| crystal | method | remark | transition level above valence band (+1/0) [eV] | transition level below conduction band (+1/0) [eV] | transition level relative to the vacuum level (+1/0) [eV] | transition level above valence band (-1/-2) [eV] | transition level below conduction band (-1/-2) [eV] | transition level relative to the vacuum level (-1/-2) [eV] |
|---|---|---|---|---|---|---|---|---|
| O adatom defect in free-standing monolayer GaS | dielectric-dependent range-separated hybrid r2SCAN | the defect holds the carrier little better than the perfect sheet does; the same atoms are lower as another defect; such values missed their lab check | -0.14 | 4.44 | -7.48 | 4.29 | 0.00 | -3.04 |